Simulation summary

Al2SbAs (space group P-4m2), Sn on Sb's site, an ordered alloy by HSE06 (remark: not checked against measurements) -> ZPL position for electron capture by a center of charge 0 0.82 eV, relaxation energy for electron capture in charge state 0 0.26 eV, mean phonon energy ħω for electron capture at q = 0 35 meV, lower limit of the Huang-Rhys parameter for electron capture at q = 0 7.6, configuration-coordinate crossing-point barrier for electron capture by the 0 charge state 0.29 eV, emission peak energy for radiative electron capture in charge state 0 0.55 eV
amorphous InGaZnO4 quenched at 270 K/ps, O atom (neighbours Ga at 1.82 Å (which has 4 O), In at 2.12 Å (4 O), In at 2.18 Å (6 O), In at 2.47 Å (5 O); 3.09 Å from the defect) at an O vacancy holding one H (charge 0; as H on metal; the missing O was bonded to 2 In, 1 Ga and 1 Zn; nearest metals In at 2.1 Å, Zn at 2.2 Å, In at 2.3 Å, Ga at 3.2 Å and Ga at 3.4 Å) by LAK on r2SCAN geometries (remark: not checked against measurements; a learned potential made the glass; it may ionize in a larger cell; this form is never the stable one in HSE06) -> A_iso(¹⁷O) -83.0 MHz, principal ¹⁷O hyperfine coupling constant of smallest magnitude -74.0 MHz, ¹⁷O hyperfine principal value (intermediate in magnitude) -75.0 MHz, largest-magnitude principal value of the ¹⁷O hyperfine tensor -100 MHz
m-ZrO2(-111), clean surface, ligand transfer O* + PCl3 → O-PCl2* + Cl*, which hands Cl to a top Zr atom (originally bonded to 6 O), 1.33 nm² surface cell by HSE06-D3(BJ)//r2SCAN+rVV10 (remark: not checked against measurements; a higher saddle may lie on the way; a lower path may exist; other bonds change too; the saddle may be that of another motion) -> ΔE‡ relative to the adsorbed state 1.39 eV, saddle-point energy relative to the separated reactants 0.15 eV, energy barrier of the back reaction from an intermediate 3.38 eV, largest cumulative energy rise between any state and a later one on the reaction pathway 1.39 eV
rock-salt magnesium monoxide, Na_Mg–Va_Mg center, charge 0, spin 3/2, about Cs symmetry, nucleus: O with 4 Mg at 2.02 to 2.17 Å and 1 Na at 2.25 Å, with the most spin, mean of 2 alike by r2SCAN on HSE06 geometries -> ¹⁷O quadrupolar coupling constant CQ -12.6 MHz, Voronoi spin population of the atom 0.685 electrons
CH2CH2I on CO/Ru(0001) at a precoverage of 9.8 CO/nm², surface cell area 1.02 nm² by RPBE//rev-vdW-DF2 (remark: the same calculation in rev-vdW-DF2 missed its lab check on clean surfaces; an adsorbed state may be short-lived) -> formation energy (gas-phase references: CH4, HI, H2) 3.45 eV
the reaction acac* + NH3* → Hacac* + NH2* on Rh(100), Hacac: acetylacetone (enol), acac: acetylacetonate by harmonic transition-state theory on RPBE//rev-vdW-DF2 -> 200 °C forward rate constant per site at unit coverages, log10(k/s⁻¹) 2.3, 300 °C forward rate constant per site at unit coverages, log10(k/s⁻¹) 3.8, 400 °C forward rate constant per site at unit coverages, log10(k/s⁻¹) 4.9, log10(k_rev/s⁻¹) at 300 °C, per site at unit coverages 5.8
fluorinated β-Ga2O3(010), with 11.6 F per nm², reaction Ga(THF)* + THF(g) → Ga(THF)2* at a top Ga atom (originally bonded to 3 F and 2 O), 1.37 nm² cell by HSE06-D3(BJ)//r2SCAN+rVV10 (remark: not checked against measurements; a state may be metastable; the surface is metastable, as it has a lower form) -> ΔE of ligand uptake -0.20 eV
the reaction Ti(CH3)Cl3* → TiCl3* + CH3* on Al-terminated Al3Ti(110) precovered with 17.1 H per nm², 1.4 nm² cell by harmonic transition-state theory on RPBE//rev-vdW-DF2 (remark: the saddle has no imaginary mode on a rigid slab; the layer rearranges into a higher form than its reference, and a lower one may exist; the search may have missed a lower arrangement of the layer; any barrier to entering the layer is left out; may be too fast, as any rise to the separated fragments isn't counted) -> log10(reaction probability per collision from the gas) at 300 °C, site blocking by the layer ignored -9.1
hydroxyl-covered monoclinic HfO2(001) with a bridging OH density of 7.6 × 10¹⁴ cm⁻², F atom (in C4HF6; bonded to C; F-C 1.36 Å; one of 3 alike) of reacted hexafluorobutadiene (turned into C4HF6 (with H from the slab, on Hf and O)), surface coverage 0.95 nm⁻² by r2SCAN+rVV10 (remark: other products may be lower) -> Δz above the uppermost heavy atom of the adsorbate-free surface 1.9 Å
β-Si3N4(0001) surface bearing 6.0 OH and 6.0 NH per nm², with 2.7 HF per nm² adsorbed, 1.50 nm² surface cell by RPBE//r2SCAN+rVV10 (remark: a rebuilt layer, which a real surface needn't reach; the starting surface has a lower form) -> change in vacuum level on surface modification, aligned to the potential in the slab interior -1.12 eV
H atom transfer from adsorbed Si2H6 to the Si-terminated Mo5Si3(110) surface, leaving SiH3SiH2* by harmonic transition-state theory on optB88-vdW//rev-vdW-DF2 (remark: the same calculation in rev-vdW-DF2 missed its lab check on barriers; it probably has a faster way to split; no saddle, as the path falls straight to the products; a reactant or product has no intact minimum) -> log10(k_rev/s⁻¹) at 300 °C, per site at unit coverages 8.2
(101) surface of α-cristobalite SiO2 with 4.9 Q³ silanols per nm², reaction O-H* + Ti(OMe)4 → O-Ti(OMe)3* + MeOH (first ligand exchange), 1.63 nm² supercell by HSE06-D3(BJ)//r2SCAN+rVV10 (remark: not checked against measurements) -> energy of adsorption of the unreacted species (exothermic taken as negative) -0.99 eV, overall reaction energy ΔE (isolated reactants → isolated products) -0.81 eV, reaction energy from separated reactants to separated products at the most favorable site found -0.95 eV, ΔE (separated reactants → adsorbed products, before desorption) -1.51 eV, volatile by-product desorption energy 0.70 eV
H-containing amorphous SiOCN (11 at.% H, simulated as Si40O40N18C10H14), reaction Si-C + CH3OH → Si-OCH3 + H-C of one molecule with one Si-C bond, at one 1.98 Å bond picked for a low transition state and for a low product, with the attacked Si bonded to 2 O, 1 N and 1 C, and the leaving C to 2 H and 2 Si at angles of 97°, 109° and 140° to the bond, before the molecule comes by r2SCAN+rVV10 (remark: the glass is a bond-switching model) -> QTAIM charge of the attacked Si center 3.04 e, AIM charge on the departing carbon atom -1.33 e
amorphous oxide of In and Ga in the atomic ratio 1:1, O atom (bonded to 1 In and 2 Ga; 2.85 Å from the defect) at an O vacancy holding one H (charge +1; as H on metal; the missing O was bonded to 2 In and 2 Ga; nearest metals Ga at 2.1 Å, In at 2.2 Å, Ga at 2.4 Å, In at 2.9 Å and In at 3.4 Å) by HSE06 on r2SCAN geometries (remark: such values missed their lab check; a learned potential made the glass; the structure isn't a minimum in HSE06) -> ¹⁷O quadrupole coupling C_Q (eQV_zz/h) 6.13 MHz
HfZrO4 (space group Pc), La on Zr's site next to Ti on Hf's site, polar orthorhombic phase, Hf and Zr in alternate (001) planes, charge -1, atom: O with 1 Ti at 1.85 Å, 1 Zr at 2.11 Å and 1 La at 2.25 Å, 1.9 Å from the defect by r2SCAN -> ground-state q_Bader(O) -1.23 e, O Bader charge variation ΔQ with respect to the perfect lattice 0.09 e
gas-phase dissociative electron attachment e⁻ + V(OH)(OEt)3 → V(OH)(OEt)2⁻ + OEt by ωB97M-V//ωB97X-D3(BJ) (remark: not checked against measurements; a structure keeps a stray imaginary mode) -> reaction threshold energy from thermochemistry at 0 K 2.47 eV
PdSi (space group Pnma), MnP-type structure, axes b < a < c, in shear on (001) along [010], other stresses relaxed by r2SCAN (remark: the structure may change to another form before the highest stress) -> ΔV/V0 at shear strain γ = 11.4% 0.5 %, ΔV/V0 at shear strain γ = 12.2% 0.6 %, ΔV/V0 at shear strain γ = 14% 0.7 %
α-Al2O3 (space group R-3c), C on Al's site next to La on Al's site, charge +2, spin 1/2, about C1 symmetry, nucleus: O with 3 Al at 1.79 to 1.98 Å, 2.08 Å from the atom with the most spin by r2SCAN on HSE06 geometries (remark: the sign means little, as η is near 1) -> ¹⁷O quadrupolar coupling constant CQ 6.64 MHz
amorphous oxide of Ga and Zn in the atomic ratio 1:1, O atom (bonded to 2 Ga and 1 Zn at 1.82 to 1.94 Å) (the higher in coupling of 2 such), sample 7, generated by quenching, no defect introduced by HSE06 on r2SCAN geometries (remark: such values missed their lab check; a learned potential made the glass) -> ¹⁷O quadrupole coupling C_Q (eQV_zz/h) 5.94 MHz
an extra Mo atom in amorphous La2Si2O7, Fermi level at mid-gap by HSE06 on r2SCAN geometries (remark: not checked against measurements; a learned potential made the glass; a higher charge may be more stable) -> stable charge state q 4 e
interstitial H near the SiO2/Si(110) interface, 1.3 Å inside a-SiO2 from interface 1, Si coordination number 2 (q = +1) and 1 (q = -1) by HSE06 (remark: one site in one model; shallow levels aren't counted; its rebonding leaves an atom further out short of a bond; its depth differs with its charge) -> q(EF = E_VBM), Si 1 e, most stable charge state for a Fermi level at the Si conduction-band edge -1 e
Ni2Si (space group Pnma), Y on Ni's site, the lowest of the inequivalent sites, rich limits set by the pure elements or spontaneous vacancies, ignoring other compounds by RPBE on r2SCAN geometries (remark: not checked against measurements) -> dissolution energy of Y from bulk Y (Ni-rich) 1.72 eV, dissolution energy of Y from bulk Y (Si-rich) 0.94 eV
clean In2O3(111) (bixbyite, space group Ia-3), surface In atom (bonded to 5 O, and to Cl of the adsorbate; 1.1 Å below the adsorbate-free surface's top heavy atom; one of 3 alike) beside reacted ZrCl4 (split into Cl3Zr (on In and O) and Cl (on In)), surface coverage 0.56 nm⁻² by r2SCAN on r2SCAN+rVV10 geometries (remark: other products may be lower) -> Bader atomic charge q(In) in the electronic ground state 1.88 e, Q_Bader of In (final state, incl. core-hole charge) 2.31 e, difference between the highest and lowest initial-state In 3d5/2 shifts of like atoms 0.19 eV
4H-carborundum (space group P6_3mc), S_Si, 4H polytype, charge -1, spin 1/2, on the quasi-cubic site of Si, about Cs symmetry, nucleus: C with 4 Si at 1.88 to 1.92 Å, 3.14 Å from the atom with the most spin by PBEsol on HSE06 geometries -> isotropic HFCC for ¹³C 47.6 MHz, dipolar part of the ¹³C hyperfine interaction, (A∥ − A_iso)/2 0.88 MHz, Voronoi spin population of the atom 0.013 electrons
an S vacancy near the interface of amorphous HfO2 on monolayer WS2, 1.5 Å into the monolayer WS2 from interface 1 by HISS (remark: one site in one model; shallow levels aren't counted) -> energetically favoured charge state with the Fermi level at the valence-band maximum of single-layer WS2 0.00 e, charge state with the lowest formation energy for EF at the CBM of ML WS2 -1 e
solid Hf(C5Me5)2H2, molecular crystal, space group P21212, Z = 8 per primitive cell, hypothetical packing taken from the Zr analogue by rev-vdW-DF2 -> mean Hf–C bond distance 2.496 Å, smallest intermolecular C–H separation 2.61 Å, shortest intermolecular C···C distance 3.24 Å, shortest intermolecular H···H distance 2.22 Å
amorphous In-Zn oxide (In:Zn = 1:1), In atom (bonded to 5 O; 2.47 Å from the defect) at an O vacancy holding two H (charge +2; as one H on metal and a hydroxyl; the missing O was bonded to 2 In and 2 Zn; nearest metals Zn at 1.9 Å, In at 2.1 Å, Zn at 2.6 Å, In at 3.0 Å and In at 3.6 Å) by r2SCAN (remark: not checked against measurements; a learned potential made the glass; without the cell's charged background, about 0.2 eV higher per unit of positive charge; with the core hole its sign may differ) -> initial-state ΔBE(In 1s) vs. the In mean in the defect-free film 0.00 eV, defect-induced initial-state shift in the In 1s binding energy of the same atom 0.17 eV
PtAl2 (platinum dialuminide) (space group Fm-3m), bismuth diffusing by the vacancy mechanism, substitutional on the Al site, paired with V_Al by optB86b-vdW on r2SCAN geometries (remark: the same calculation in r2SCAN missed its lab check) -> Ea for diffusion at constant cv 0.45 eV
all-amorphous Al2O3-on-InGaZnO4 stack, O atom (bonded to 1 H at 0.99 Å, 1 Ga at 1.91 Å and 1 Zn at 1.98 Å; bonded to the added H; 1.5 Å into the amorphous InGaZnO4 from the interface) at Fe on Ga's site with added H (charge +1; spin moment 5 μB; 1.6 Å into the amorphous InGaZnO4 from the interface) in a stack by HSE06 ΔSCF (remark: atoms' shifts narrowly missed their lab check; one small model of the interface; the mean of any spin-split line) -> O 1s BE shift vs. the same atom without the defect 2.48 eV
ordered In0.25Al0.75As (space group P-43m), C_Al, ordered alloy, chemical potentials referenced to the elemental phases by r2SCAN with HSE06 band edges (remark: not checked against measurements) -> defect formation energy with EF halfway between the VBM and CBM 5.69 eV, ground-state defect charge for EF − EV = Eg/2 1 e
the aqueous cleavage of the Si-C bond of Si(OH)3-CH3 (a cluster model of a low-k organosilicate) by water, no further explicit waters, etchant at 1 mol/L, an alternative to the lowest path found, dissociative path by DLPNO-CCSD(T)/CBS//B3LYP-D4 plus ωB97M-V/SMD solvation (remark: this method missed its lab check) -> maximum Gibbs energy rise from the reactants or any minimum to a later transition state at 25 °C 238.7 kJ/mol
fluorinated wurtzite-phase ZnO(10-10) carrying 11.9 F/nm², Si atom (in H2ISi; bonded to 2 H and I, and to F of the surface) of reacted SiH2I2 (split into FH2ISi (with F from the slab, with no bond to the surface) and I (on Zn)), surface coverage 0.75 nm⁻² by HSE06 ΔSCF on r2SCAN+rVV10 geometries (remark: not checked against measurements; the surface is metastable, as it has a lower form; other products may be lower) -> Si 2p3/2 core-level shift relative to Si bonded to 2 H and 2 I in gas-phase SiH2I2 0.44 eV